First-principles data

Q: What does r²SCAN-L give for the neutral Al$_{\mathrm{i}}$ defect in Ti$_{2}$AlSn in P4/mmm (32 atoms/cell)?
A: The electronic density of states near the Fermi level (within about 0.4 eV) is 0.731 states/eV per atom.

Task: estimate the hybrid DFT (HSE06) result for the Nb$_{\mathrm{Sc}}$ defect in Sc$_{4}$RuIr$_{3}$ in I4/mmm (1 out of 16) (remark: doubtful).
Answer: substitutional energy 0.62 eV

Q: What does DFT (r2SCAN) give for the (010) facet of Y$_{2}$IrGe in P2$_{1}$/m (8.2-Å-thick slab)?
A: The work function φ is 3.57 eV.

Task: estimate the DFT-LDA result for the Ni$_{\mathrm{Co}}$ defect in Mo$_{3}$Co in Pm$\bar{3}$n (1 out of 8).
Answer: electronic density of states near the Fermi level (within about 0.4 eV) 1.223 states/eV per atom, spin polarisation of the electronic states near the Fermi level -8.05 %, net magnetic moment of the simulation cell (spin only) 5.718 Bohr magnetons and max. atomic spin moment m$_{s}$ 0.605 Bohr magnetons

Q: What does SOGGA give for the (010) facet of Y$_{6}$C$_{2}$NTe$_{3}$ in C2/m (5.6-Å-thick slab) (remark: doubtful: it includes the strain energy of another functional's geometry)?
A: The surface formation energy is 1.50 J/m².

Q: What does DFT (r2SCAN) give for the Bi$_{\mathrm{Sn}}$ defect in Cu$_{2}$CdSnS$_{2}$Se$_{2}$ in Fmm2 (1 out of 4)?
A: The substitutional energy is 1.17 eV.

Task: estimate the DFT (PBEsol) result for Ba$_{3}$Ca$_{3}$As$_{2}$P$_{4}$ in P$\bar{6}$2m.
Answer: G$_{Hill}$ 24.59 GPa, Hill-averaged Young's modulus 62.69 GPa, elastic tensor component C$_{11}$ 72.52 GPa, elastic tensor component C$_{12}$ 30.67 GPa and elastic tensor component C$_{13}$ 32.09 GPa

Task: estimate the r²SCAN+SOC result for the Cd$_{\mathrm{Ag}}$ defect in Sc$_{2}$AgAl$_{2}$ in P4/mbm (1 out of 6).
Answer: electronic density of states near the Fermi level (within about 0.4 eV) 0.629 states/eV per atom

Task: estimate the sX-LDA result for Pb2Sn2SeTe3 in Cm.
Answer: median optical transition energy 1.842 eV

Q: What does DFT (r2SCAN) give for the neutral Vac$_{\mathrm{Rb}}$ defect in RbLiCl$_{2}$ in P4/nmm (32 atoms/cell)?
A: The mean outward NN displacement Δr around the defect is 0.026 Å and the largest atomic shift in the host crystal is 0.139 Å.

Task: estimate the hybrid DFT (HSE06) result for the (100) surface of Ca2Rh2Zn in C2/c (14.1 Å film).
Answer: electronic density of states near the Fermi level (within about 0.2 eV) 0.299 states/eV per atom

Q: What does DFT (r2SCAN) give for the Ni$_{\mathrm{Al}}$ defect in ZrPt$_{3}$Al$_{2}$ in P6$_{3}$/mmc (1 out of 12)?
A: The electronic density of states near the Fermi level (within about 0.4 eV) is 0.378 states/eV per atom.

Q: What does r²SCAN+rVV10 give for TaWSSe$_{3}$ in P3m1?
A: The lattice constant a is 3.344 Å and the cell length c is 25.73 Å.

Q: What does DFT (r2SCAN) give for Cu$_{6}$BiPS$_{8}$ in F$\bar{4}$3m?
A: The electronic density of states near the Fermi level (within about 0.4 eV) is 0.373 states/eV per atom and the E$_{mix}$ (ref. Cu$_{3}$BiS$_{4}$ and Cu$_{3}$PS$_{4}$, both P$\bar{4}$3m) is 48.07 meV atom⁻¹.

Q: What does DFT-LDA give for the (100) surface of Ba2Sr6Ca in C2/m (6.2 Å film) (remark: doubtful)?
A: The electronic density of states near the Fermi level (within about 0.2 eV) is 1.127 states/eV per atom.

Q: What does LDA+SOC give for the (100) facet of NpAsTe in P4/nmm (4.1-Å-thick slab)?
A: The electronic density of states near the Fermi level (within about 0.2 eV) is 2.475 states/eV per atom, the max. atomic spin moment m$_{s}$ is 3.228 Bohr magnetons and the maximum absolute site-resolved orbital moment m$_{orb}$ is 3.875 Bohr magnetons.

Q: What does PET-OMat-S+D3(BJ) (machine-learned potential) give for Mg5BeS3Te3 in Cm?
A: The G$_{Hill}$ is 15.87 GPa, the Hill-averaged Young's modulus is 42.73 GPa, the highest Γ-point phonon frequency of the simulation cell is 557.4 cm^-1, the ν$_{VRH}$ is 0.346, the longitudinal wave velocity of the polycrystalline aggregate is 4.476 km/s and the v$_{t}$ (polycrystal) is 2.170 km/s.

Task: estimate the hybrid DFT (HSE06) result for the neutral O$_{\mathrm{i}}$ defect in Pt$_{4}$CuAl$_{7}$ in R3m (48 atoms/cell).
Answer: electronic density of states near the Fermi level (within about 0.4 eV) 0.320 states/eV per atom

Task: estimate the DFT-LDA result for the Si$_{\mathrm{Ti}}$ defect in Ti$_{3}$Sn in Pm$\bar{3}$m (1 out of 24).
Answer: electronic density of states near the Fermi level (within about 0.4 eV) 1.398 states/eV per atom

Q: What does MACE-MPA-0 (machine-learned potential) give for the (101) facet of La$_{3}$Cu$_{4}$P$_{4}$O$_{2}$ in I4/mmm (11.8-Å-thick slab)?
A: The surface formation energy is 0.90 J/m².

Q: What does r²SCAN+rVV10 give for the (10$\bar{1}$0) facet of Ni$_{2}$AuCuSn$_{4}$ in P$\bar{3}$m1 (10.5-Å-thick slab) (remark: doubtful: it includes the strain energy of another functional's geometry)?
A: The surface formation energy is 1.24 J/m².

Task: estimate the DFT (r2SCAN) result for LiCa5Zn5Sn in Imm2.
Answer: ΔH$_{f}$ -0.28 eV/atom

Task: estimate the DFT (r2SCAN) result for the (001) facet of MnIr$_{2}$Ni$_{6}$ in P$\bar{1}$ (21.6-Å-thick slab) (remark: not the ground state).
Answer: surface formation energy 2.47 J/m²

Task: estimate the r²SCAN+SOC result for the (010) facet of Ta$_{3}$W$_{2}$Mo$_{3}$ in Immm (6.7-Å-thick slab).
Answer: work function φ 4.76 eV

Task: estimate the r²SCAN+SOC result for TiPd$_{5}$Si in P4/mmm.
Answer: electronic density of states near the Fermi level (within about 0.4 eV) 0.536 states/eV per atom

Task: estimate the PET-OMAD-S (machine-learned potential) result for the (001) facet of lithium oxide in P4$_{2}$/mnm (4.6-Å-thick slab).
Answer: surface formation energy 1.29 J/m²

Q: What does DFT (PBEsol) give for the (101) facet of NiAuSn$_{4}$ in P4/mmm (3.7-Å-thick slab)?
A: The surface formation energy is 0.60 J/m².

Q: What does DFT (r2SCAN) give for the (100) facet of Mg$_{2}$Cd$_{3}$Te$_{5}$ in C2 (20.4-Å-thick slab)?
A: The surface formation energy is 0.58 J/m².

Task: estimate the mBEEF result for TiV$_{2}$Co$_{9}$ in P4/mmm.
Answer: electronic density of states near the Fermi level (within about 0.4 eV) 0.732 states/eV per atom

Q: What does HSEsol give for the (11-20) surface of TiHf2NbC4 in R3m (6.4 Å film)?
A: The work function φ is 3.34 eV.

Task: estimate the DFT (r2SCAN) result for potassium copper fluoride in Pm$\bar{3}$m.
Answer: electronic density of states near the Fermi level (within about 0.4 eV) 0.343 states/eV per atom

Q: What does HSEsol give for the (101) facet of Sc$_{4}$HfPd$_{5}$ in P4/mmm (12.8-Å-thick slab)?
A: The work function φ is 3.74 eV.